DFT results

* C7H3N2O6Rb [C2/c, No. 15]: r2SCAN+rVV10 (remark: elastically unstable) elastic constant C46 -2.6 GPa
* Pa(SO4)2I [P-3m1, No. 164]: r2SCAN shifted to the HSE06 gap+SOC refractive index extrapolated to infinite wavelength 2.15, electronic contribution to the dielectric constant 4.62, static electronic birefringence 0.654, optical birefringence at 589 nm 0.119, absorption threshold for vertical transitions at α = 1 μm⁻¹ 1.45 eV, computed absorption edge offset above E_g 0.05 eV